Simulation summary

NiAg2In6 (P-3m1)
functional: DFT-PBEsol
modulus of rigidity: 23 GPa
E-modulus: 63 GPa

HfTaNbC3 (C2/c)
functional: DFT-r2SCAN
modulus of rigidity: 219 GPa
E-modulus: 527 GPa

YBi3O6 (P2/c)
functional: r2SCAN+U
modulus of rigidity: 29 GPa
E-modulus: 75 GPa

Li2Mg5BeIn2Te10 (P1)
functional: r2SCAN+rVV10
modulus of rigidity: 14 GPa
E-modulus: 37 GPa

Nd2Rh2Al (Immm)
functional: DFT-r2SCAN
modulus of rigidity: 25 GPa
E-modulus: 69 GPa

Ba2NdN2 (Immm)
functional: r2SCAN+rVV10
modulus of rigidity: 21 GPa
E-modulus: 56 GPa

AlV2O2(BO3) (Pbam)
functional: r2SCAN+U
modulus of rigidity: 94 GPa
E-modulus: 242 GPa

Ra2Ba2O(O2)3 (P2/m)
functional: r2SCAN+rVV10
modulus of rigidity: 38 GPa
E-modulus: 97 GPa